Calculated properties

Calculations on Mn$_{3}$AlI$_{7}$ [R$\bar{3}$] with r2SCAN+U+rVV10 yield a bulk modulus K of 14 GPa.
With r2SCAN+rVV10, we obtain for ScRhTe [F-43m] a shear modulus of elasticity of 53 GPa and a Young modulus of 140 GPa.
With G0W0 from r2SCAN, we obtain for triclinic WO3 [P-1] a calculated E$_{g}$^QP (G₀W₀) of 3.35 eV. Experimentally, it has a band gap of 2.6 eV (δ (triclinic), before transition to ε phase near -40 C).
With r2SCAN, we obtain for Sm$_{2}$Te$_{3}$ [Pnma] a bulk modulus K of 54 GPa.
Calculations on Y$_{3}$Pt$_{2}$Ge$_{3}$(010) surface [Cmcm] with r2SCAN yield a surface energy σ of 1.05 J m⁻².
With HSE06, we obtain for Bi$_{3}$GeVMoO$_{12}$ [P1] a calculated minimum direct energy gap of 3.22 eV.
With r2SCAN, we obtain for a neutral N vacancy in Zr5C4N [R-3m] (N-rich) a defect formation energy of 3.28 eV.
With r2SCAN, we obtain for rock-salt ThN(100) surface [Fm$\bar{3}$m] a surface energy σ of 1.25 J m⁻².
With r2SCAN, we obtain for LiNi$_{2}$H$_{3}$ [I4/mmm] a shear modulus of elasticity of 68 GPa and a Young modulus of 173 GPa.
Calculations on Ag$_{2}$ZnSnS$_{4}$ [Pc] with r2SCAN+rVV10 yield a bulk modulus K of 64 GPa.
With r2SCAN, we obtain for BaTb$_{2}$Rh$_{3}$Ir$_{3}$ [P$\bar{3}$m1] an average volume per atom of 18.5 A^3/atom.
With HSE06+D3, we obtain for KMo$_{2}$O$_{4}$F$_{5}$ [Pnma] an average volume per atom of 14.7 A^3/atom.
With r2SCAN+rVV10, we obtain for BeSiP$_{2}$(100) surface [Pna2$_{1}$] a surface energy σ of 1.23 J m⁻².
With the study of a defect (r2SCAN, against HSE06's band edges, with one trapped carrier's self-interaction removed), we obtain for As on Se's site in NaDyMgSe3 [P21/c] a formation energy of the defect with the Fermi level at mid-gap, under growth conditions that favour it of 0.35 eV.
With r2SCAN, we obtain for Na2BaAl4Si4 [I4/mmm] a total magnetic moment per atom of 0.00 Bohr magnetons per atom.
Calculations on MgPt$_{2}$Al(111) surface [P4/mmm] (sites: 2) with the study of adsorption in the RPA (on RPBE's orbitals and structures) yield a RPA energy of H at the top site relative to its most stable non-top site of -0.02 eV and a RPA energy of atop CO relative to its most stable non-atop site of -0.30 eV.
With HSE06, we obtain for ordered Sn$_{0.1}$Si$_{0.9}$ [P2/c] a calculated bandgap of 0.94 eV.
With r2SCAN, we obtain for Ta4Si3O16 [I-43m] a shear modulus of elasticity of 60 GPa and a Young modulus of 160 GPa.
With r2SCAN+rVV10, we obtain for Li$_{2}$CdSiTe$_{4}$(010) surface [Pmn2$_{1}$] an ionization potential (IP) of 5.46 eV.
Calculations on LiHf$_{2}$TaN$_{4}$ [P4/mmm] with r2SCAN yield a D$_{calc}$ of 11.71 g/cm3, an E$_{hull}$ (compound itself excluded from the hull) of 65 meV atom⁻¹, an E$_{coh}$ of 6.79 eV/atom and a D(E$_{F}$) of 0.16 per eV per atom.
Calculations on Ta$_{2}$CS$_{2}$ [P6$_{3}$mc] with r2SCAN+rVV10 yield a bulk modulus K of 76 GPa.
Calculations on AgNb2O6 [Pbcn] with r2SCAN yield a ΔH$_{f}$ of -2.26 eV/atom.
With the study of adsorption in HSE06 (starting from r2SCAN's structures), we obtain for Li$_{8}$P$_{2}$Se(013) surface [Immm] an E$_{ads}$ of CO (HSE06) of -0.22 eV.
With r2SCAN, we obtain for Ni5Pt3 [R-3m] a bulk modulus K of 215 GPa.